Crystal  Symmetry  Functional  Remark  Result
CaInP  P3m1  r2SCAN+rVV10 shifted to the HSE06 gap  -  calculated absorption edge offset above Eg 1.02 eV; direct absorption edge (α = 10 μm⁻¹) 2.19 eV; α at 589 nm (direct transitions only) 7.1 per μm; η_max of an ideal 0.5 μm thick solar cell (direct transitions only) 10.0 %
Mg2TaNi3Bi3  Cc  r2SCAN shifted to the HSE06 gap  -  calculated absorption edge offset above Eg 0.18 eV; direct absorption edge (α = 10 μm⁻¹) 0.74 eV; α at 589 nm (direct transitions only) 50 per μm; η_max of an ideal 0.5 μm thick solar cell (direct transitions only) 9.6 %
Mg2AsI  R-3m  r2SCAN+rVV10 shifted to the HSE06 gap  -  calculated absorption edge offset above Eg 0.85 eV; direct absorption edge (α = 10 μm⁻¹) 3.20 eV; α at 589 nm (direct transitions only) 1.1 per μm; η_max of an ideal 0.5 μm thick solar cell (direct transitions only) 10.8 %
Ba3YRu2O9  P63/mmc  r2SCAN shifted to the HSE06 gap  -  calculated absorption edge offset above Eg 0.10 eV; direct absorption edge (α = 10 μm⁻¹) 1.89 eV; α at 589 nm (direct transitions only) 3.3 per μm; η_max of an ideal 0.5 μm thick solar cell (direct transitions only) 25.7 %
KNa2MnCl6  P1  r2SCAN+U+rVV10 shifted to the HSE06 gap  -  calculated absorption edge offset above Eg 0.05 eV; direct absorption edge (α = 10 μm⁻¹) 3.19 eV; α at 589 nm (direct transitions only) 0.00 per μm; η_max of an ideal 0.5 μm thick solar cell (direct transitions only) 14.6 %
Ca2LuWO6  C2/m  r2SCAN+U shifted to the HSE06 gap  -  calculated absorption edge offset above Eg 1.42 eV; direct absorption edge (α = 10 μm⁻¹) 2.97 eV; α at 589 nm (direct transitions only) 0.55 per μm; η_max of an ideal 0.5 μm thick solar cell (direct transitions only) 8.0 %
C18H12CuN6S4  P-1  r2SCAN+rVV10 shifted to the HSE06 gap  -  calculated absorption edge offset above Eg 0.10 eV; direct absorption edge (α = 10 μm⁻¹) 2.81 eV; α at 589 nm (direct transitions only) 3.5 per μm; η_max of an ideal 0.5 μm thick solar cell (direct transitions only) 10.5 %
KCuMnCl6  C2  r2SCAN+U+rVV10 shifted to the HSE06 gap  -  calculated absorption edge offset above Eg 0.08 eV; direct absorption edge (α = 10 μm⁻¹) 2.18 eV; α at 589 nm (direct transitions only) 0.00 per μm; η_max of an ideal 0.5 μm thick solar cell (direct transitions only) 17.0 %
K2NbF6  P4_2/mnm  r2SCAN shifted to the HSE06 gap  -  calculated absorption edge offset above Eg 5.20 eV; direct absorption edge (α = 10 μm⁻¹) 8.17 eV; α at 589 nm (direct transitions only) 0.00 per μm; η_max of an ideal 0.5 μm thick solar cell (direct transitions only) 0.7 %
Na2FeSnO4  P2/m  r2SCAN+U shifted to the HSE06 gap  -  calculated absorption edge offset above Eg 0.43 eV; direct absorption edge (α = 10 μm⁻¹) 4.55 eV; α at 589 nm (direct transitions only) 0.92 per μm; η_max of an ideal 0.5 μm thick solar cell (direct transitions only) 15.6 %
Rb3TbSb2Te6  C2/m  r2SCAN+rVV10 shifted to the HSE06 gap  4f levels left out  calculated absorption edge offset above Eg 0.17 eV; direct absorption edge (α = 10 μm⁻¹) 2.10 eV; η_max of an ideal 0.5 μm thick solar cell (direct transitions only) 19.8 %
Cu2Fe5(PO4)6  P-1  r2SCAN+U shifted to the HSE06 gap  -  calculated absorption edge offset above Eg 0.00 eV; direct absorption edge (α = 10 μm⁻¹) 1.61 eV; α at 589 nm (direct transitions only) 0.00 per μm; η_max of an ideal 0.5 μm thick solar cell (direct transitions only) 8.5 %
FeGe4P4  P1  r2SCAN shifted to the HSE06 gap  -  calculated absorption edge offset above Eg 0.27 eV; direct absorption edge (α = 10 μm⁻¹) 2.47 eV; α at 589 nm (direct transitions only) 3.3 per μm; η_max of an ideal 0.5 μm thick solar cell (direct transitions only) 20.2 %
Mn3In2Sb3O14  C2/m  r2SCAN+U shifted to the HSE06 gap  -  calculated absorption edge offset above Eg 0.78 eV; direct absorption edge (α = 10 μm⁻¹) 4.66 eV; α at 589 nm (direct transitions only) 0.00 per μm; η_max of an ideal 0.5 μm thick solar cell (direct transitions only) 3.1 %
KPd2Se3  R-3m  r2SCAN+rVV10 shifted to the HSE06 gap  -  calculated absorption edge offset above Eg 0.03 eV; direct absorption edge (α = 10 μm⁻¹) 1.65 eV; α at 589 nm (direct transitions only) 35 per μm; η_max of an ideal 0.5 μm thick solar cell (direct transitions only) 32.0 %
Tl2Ag2TeS4  C2/m  r2SCAN shifted to the HSE06 gap  -  calculated absorption edge offset above Eg 0.53 eV; direct absorption edge (α = 10 μm⁻¹) 1.90 eV; α at 589 nm (direct transitions only) 31 per μm; η_max of an ideal 0.5 μm thick solar cell (direct transitions only) 12.0 %